First-principles data

pyrochlore Hg2Ta2O7 | r2SCAN+rVV10 | E_f -2.20 eV atom⁻¹
Hf2Ti (space group P63/mmc, #194) | r²SCAN | E_f 0.01 eV atom⁻¹
rock salt scandium monoarsenide | r²SCAN | E_f -1.59 eV atom⁻¹ [experiment: formation enthalpy = -272.7 kJ/mol (NaCl type, 298 K)]
TcPt3 (space group R-3m, #166) | r²SCAN | E_f -0.11 eV atom⁻¹
Hf2PtAuAlN (space group P3m1) | r²SCAN | E_f -0.89 eV atom⁻¹
IrAl3 (space group P63/mmc, #194) | r²SCAN | E_f -0.75 eV atom⁻¹
Ta2V3S8 (space group C2/m, #12) | r²SCAN | E_f -1.25 eV atom⁻¹
GaTa52Se27 (space group P1, #1) | r2SCAN+D4 | E_f -0.50 eV atom⁻¹
CsSc9Te12 (space group P-31m) | r2SCAN+rVV10 | E_f -1.42 eV atom⁻¹
In(SeO4)(OH) (space group P-1, #2) | HSE06+D3 | E_f -1.08 eV atom⁻¹
Er2CoSbI2 (space group P3m1, #156) | r2SCAN+rVV10 | E_f -1.10 eV atom⁻¹
Nb3S4 (space group P63/m, #176) | r²SCAN | E_f -1.30 eV atom⁻¹
LiMoO2 (space group Cmc21, #36) | r2SCAN+U | E_f -2.04 eV atom⁻¹
BiCu3Al4O12 (space group Im-3, #204) | r²SCAN | E_f -2.04 eV atom⁻¹
KLaHf2S6 (space group Pmc21, #26) | r2SCAN+rVV10 | E_f -1.98 eV atom⁻¹
Fe3Rh2Ga (space group P-3m1, #164) | r²SCAN | E_f -0.34 eV atom⁻¹
CuNi2S3 (space group R3m, #160) | r²SCAN | E_f -0.36 eV atom⁻¹
Ac3Ru4Ge13 (space group Pm-3n, #223) | r²SCAN | E_f -0.35 eV atom⁻¹
Ti7Al3B20 (space group P6/mmm, #191) | r²SCAN | E_f -0.76 eV atom⁻¹
Pt8AlSnGe6 (space group Pm) | OFR2 | E_f -0.54 eV atom⁻¹
CaTi3O7 (space group P21/m, #11) | r²SCAN | E_f -3.38 eV atom⁻¹
Ac2AlP3 (space group Pnma, #62) | r²SCAN | E_f -1.41 eV atom⁻¹
PdCu2Be6 (space group Imma) | r2SCAN+rVV10 | E_f -0.24 eV atom⁻¹
KSi2 (space group P-3m1, #164) | r2SCAN+rVV10 | E_f -0.02 eV atom⁻¹